Task: estimate the r2SCAN+U+rVV10 result for nickel nitrate (space group No. 2).
Answer: formation energy -0.53 eV per atom
As measured, Ni(NO3)2 (phase not stated) has a formation enthalpy of -101.5 kcal/mol (298 K).

Task: estimate the r2SCAN+rVV10 result for Hf1 O3 Tl2 (space group No. 147).
Answer: volume 18.5 Å³ per atom

Task: estimate the r2SCAN result for Ni1 Pd2 Sc3 (space group No. 123).
Answer: shear modulus 43 GPa and Young's modulus 116 GPa

Q: What does r2SCAN give for Cu3 H1 Rh1 (space group No. 160)?
A: The bulk modulus is 178 GPa.

Task: estimate the derived from HSE06, and from the study of self-trapping (r2SCAN, with the carrier's self-interaction removed), with any spin-orbit correction result for K2MgS2 (space group Ibam).
Answer: theoretical band gap, with any spin-orbit shift, less the depth of the self-trapped hole's level 2.86 eV

Q: What does r2SCAN+rVV10 give for a (110)-oriented surface of Cl2 Cs4 Pd1 Te2 (space group No. 65)?
A: The ionization potential is 3.72 eV.

Q: What does r2SCAN give for Al17P18H3 (space group Cm)?
A: The formation energy is -0.65 eV per atom.

Q: What does r2SCAN+rVV10 give for MnIn15Te7Se16Cl (space group Cm) (remark: the magnetic order is undecided)?
A: The net magnetic moment is 0.12 μB per atom.

Task: estimate the r2SCAN+rVV10 result for Cs1 Mg1 S1 Sc1 Se2 (space group No. 11).
Answer: volume 28.8 Å³ per atom

Q: What does r2SCAN+rVV10 give for a (116)-oriented surface of Be3 Se2 Te1 (space group No. 119)?
A: The surface energy is 0.60 J/m².

Task: estimate the HSE06 result for Gd1 O16 Pa1 Zr6 (space group No. 119).
Answer: theoretical band gap 5.22 eV

Q: What does r2SCAN give for Fe3 Sb1 (space group No. 223)?
A: The theoretical band gap is 0.00 eV.

Task: estimate the r2SCAN+rVV10 result for As1 La2 N1 (space group No. 166).
Answer: formation energy -1.55 eV per atom

Q: What does PBEsol give for a (110)-oriented surface of Na7 O6 P1 (space group No. 198)?
A: The ionization potential is 2.84 eV.

Q: What does r2SCAN give for Co2 Mo1 Nb1 Si2 (space group No. 31)?
A: The shear modulus is 129 GPa and the Young's modulus is 328 GPa.

Q: What does r2SCAN give for Ca2 Sn1 Te3 (space group No. 164)?
A: The density is 4.91 g/cm³ and the cohesive energy is 3.71 eV/atom.